Calculated properties

WGeSi [I4mm], (100) surface, 4.9 Å film
functional: PBEsol
γ_surf: 2.42 J/m²

Sc3In2GaN6 [No. 12]
functional: r2SCAN
heat of formation: -1.03 eV/atom

GeCrTe3 [No. 148], atomically thin sheet, 2 layers
functional: HSE06
electron affinity (EA): 4.29 eV

GaNb4Se8 [No. 216], (001)-oriented surface, 15.5 Å film
functional: LDA
WF: 4.97 eV

β-Si3N4, (0001)-oriented surface, 5.9 Å film
functional: SevenNet-0 (machine-learned potential)
γ_surf: 2.64 J/m²
measured: Si3N4 (phase not stated): mean surface energy 1.8 J/m² (clean powder surface)

BiSb3Te6 [No. 8], atomically thin sheet, 2 layers
functional: PBE+D3(BJ)
electron effective mass m*: 0.09 m0

As2Se2S, sheet
functional: WC
electron affinity (EA): 3.77 eV

HfTaNb4N6 [No. 6], V_N[0] defect (next to 1 Hf, 3 Nb and 2 Ta), 24-atom cell, from the pure elements
functional: PBEsol
ΔE_f: 2.93 eV